Compound & Symmetry & Functional & Directionally averaged hole effective mass (harmonic mean) [m0] \\
\hline
lanthanum scandium oxide & P-3m1 & DFT (PBEsol) & 3.490 \\